Q: What does HSE06 give for Sr on Al's site in wurtzite AlN in P63mc (charge +1, spin 1, about Cs symmetry, nucleus: Al with 4 N at 1.85 to 1.94 Å, 1.94 Å from the atom with the most spin, mean of 2 alike)?
A: The quadrupole coupling eQVzz/h of ²⁷Al is 9.40 MHz, the field-gradient asymmetry η is 0.56, the net spin on the atom (in its Voronoi cell) is -0.001 electrons, the net s spin on the atom (in its PAW sphere) is -0.002 electrons, the net p spin on the atom (in its PAW sphere) is -0.005 electrons and the net d spin on the atom (in its PAW sphere) is 0.003 electrons.

Q: What does DD-PBE0 on HSE06 geometries give for F on O's site next to Mg on Al's site in α-Al2O3 in R-3c (charge +1, spin 1/2, about C1 symmetry, nucleus: Al with 6 O at 1.82 to 2.08 Å, 2.08 Å from the atom with the most spin) (remark: HSE06, which gave the structure, may spread the hole too far)?
A: The quadrupole coupling eQVzz/h of ²⁷Al is 4.19 MHz and the net spin on the atom (in its Voronoi cell) is -0.005 electrons.